TiSiC2 (space group P-4m2) by DFT-LDA (remark: doubtful: the gap is so narrow that the bands may be inverted) => hole conductivity effective mass (directional harmonic mean) 1.179 mₑ
LuBiV2O8 (space group I-4) by r2SCAN meta-GGA (remark: doubtful) => hole conductivity effective mass (directional harmonic mean) 1.594 mₑ
BaAl2S4 (space group Ama2) by GGA-PBEsol (remark: doubtful) => hole conductivity effective mass (directional harmonic mean) 0.800 mₑ
GaB4P4Sb (space group I-4) by GGA-PBEsol => hole conductivity effective mass (directional harmonic mean) 0.358 mₑ, G_Hill 111.5 GPa, modulus of elasticity (Hill average) 262.1 GPa, single-crystal elastic constant C11 264.0 GPa, single-crystal elastic constant C12 58.29 GPa
KSbS (space group P21/m) by DFT-LDA (remark: doubtful) => hole conductivity effective mass (directional harmonic mean) 0.463 mₑ
GeSi3C3Sn (space group Cm) by HSEsol => hole conductivity effective mass (directional harmonic mean) 0.320 mₑ
K2CsOBr (space group P4/mmm) by r2SCAN meta-GGA => hole conductivity effective mass (directional harmonic mean) 0.915 mₑ, G_Hill 11.53 GPa, modulus of elasticity (Hill average) 29.05 GPa, single-crystal elastic constant C11 44.52 GPa, single-crystal elastic constant C12 13.79 GPa
HfTiO6 (space group Pm) by rVV10 (remark: doubtful) => hole conductivity effective mass (directional harmonic mean) 6.075 mₑ
NaScCdCl6 (space group P3) by r2SCAN meta-GGA (remark: doubtful) => hole conductivity effective mass (directional harmonic mean) 2.110 mₑ
MgCd3SeTe3 (space group Amm2) by DFT-LDA => hole conductivity effective mass (directional harmonic mean) 0.200 mₑ, G_Hill 14.59 GPa, modulus of elasticity (Hill average) 39.61 GPa, Poisson's ratio (Voigt–Reuss–Hill average) 0.358, longitudinal sound speed in the polycrystalline material 3.468 km/s, speed of sound (shear waves, polycrystal) 1.632 km/s
CaAgTeCl (space group R-3m) by r2SCAN+D4 => hole conductivity effective mass (directional harmonic mean) 0.560 mₑ
ordered Hg0.2Zn0.8S0.2Se0.8 (space group R3m) by r2SCAN meta-GGA => hole conductivity effective mass (directional harmonic mean) 0.316 mₑ
AgHgAlTe3 (space group Cm) by r2SCAN+rVV10 (remark: doubtful) => hole conductivity effective mass (directional harmonic mean) 0.179 mₑ
Sc3In3HfSe8 (space group R-3m) by r2SCAN meta-GGA (remark: doubtful: the gap is so narrow that the bands may be inverted) => hole conductivity effective mass (directional harmonic mean) 0.219 mₑ
Rb2CaF4 (space group I4/mmm) by DFT-LDA (remark: doubtful) => hole conductivity effective mass (directional harmonic mean) 4.790 mₑ
ordered Rb2PdAs1.5P0.5 (space group Pm) by r2SCAN meta-GGA (remark: doubtful) => hole conductivity effective mass (directional harmonic mean) 0.769 mₑ
ordered MgSi0.5Ge0.5N2 (space group Pc) by optB88-vdW => hole conductivity effective mass (directional harmonic mean) 1.699 mₑ
RbCa2TaO5 (space group Immm) by HSE06 hybrid DFT (remark: doubtful) => hole conductivity effective mass (directional harmonic mean) 2.056 mₑ
InAu2AsS4 (space group P1) by GGA-PBEsol (remark: doubtful) => hole conductivity effective mass (directional harmonic mean) 0.884 mₑ
Ga3AlBN5 (space group R3m) by r2SCAN meta-GGA => hole conductivity effective mass (directional harmonic mean) 0.581 mₑ
RbKAuP (space group P21/m) by DFT-LDA => hole conductivity effective mass (directional harmonic mean) 1.240 mₑ
NaBaAgPbSe4 (space group I-4) by GGA-PBEsol (remark: doubtful: the gap is so narrow that the bands may be inverted) => hole conductivity effective mass (directional harmonic mean) 1.175 mₑ
SrGeF6 (space group Fm-3m) by rev-vdW-DF2 (remark: doubtful) => hole conductivity effective mass (directional harmonic mean) 6.315 mₑ
Sr2CaSnTe4 (space group P2/m) by GGA-PBEsol => hole conductivity effective mass (directional harmonic mean) 0.812 mₑ, G_Hill 22.63 GPa, modulus of elasticity (Hill average) 56.94 GPa, Poisson's ratio (Voigt–Reuss–Hill average) 0.258, longitudinal sound speed in the polycrystalline material 3.658 km/s